First-principles data

## amorphous SiO₂ film surface with an areal OH density of 4.1/nm², H2O adsorbed on a full inhibitor layer of ethanol (bound by EtOH + OH* → C2H5O* + H2O; 3.4 per nm²), A = 1.45 nm² per cell
transition-state theory on ωB97M-V//r²SCAN+rVV10 results
remark: r2SCAN+rVV10 missed its lab check on layers' densities and losses; one patch of a glass that a learned potential made; the slab has a lower form
Arrhenius activation energy of molecular desorption (250 °C): 0.44 eV
log10 of the rate constant of molecular desorption in s⁻¹ (150 °C): 11.3
log10 of the rate constant of molecular desorption in s⁻¹ (250 °C): 12.3
log10 of the rate constant of molecular desorption in s⁻¹ (350 °C): 12.9

## amorphous InGaZnO₄ quenched at 3 K/ps, O atom (bonded to 3 Ga; 2.54 Å from the defect) at an O vacancy holding two H (charge +2; as one H on metal and a hydroxyl; the missing O was bonded to 3 Ga; nearest metals Ga at 1.6 Å, Ga at 2.1 Å, Ga at 2.7 Å, Ga at 2.9 Å and In at 3.4 Å)
r²SCAN results
remark: such values missed their lab check; a learned potential made the glass; includes a lasting rearrangement of the glass
quadrupole coupling C_Q of ¹⁷O: 5.15 MHz
field-gradient asymmetry η: 0.58